Computed values

Compound; System; Method; Remark; Ti contribution to the conduction band minimum [%]; Minority-spin CBM minus majority-spin CBM [eV]
InGaZnO4 in the R3m structure with 25% Ti occupancy of the In positions (dopant density 3.1×10²¹ cm⁻³); Ga and Zn on separate crystal planes, periodically arranged neutral dopants, cell fixed to the undoped r2SCAN one, spin-orbit interaction omitted; HSE06 on r2SCAN geometries; not checked against measurements; 4.6; -0.025
Ti-doped β-Ga2O3 (C2/m, 4.17% of Ga sites substituted, 1.6×10²¹ cm⁻³); neutral dopant in a periodic supercell, site coordinated by 6 O, undoped r2SCAN lattice parameters, Cs site symmetry, without SOC; LAK on r2SCAN geometries; "not checked against measurements; dopant states pin the Fermi level, so the carrier count is an estimate"; 9.5; 0.028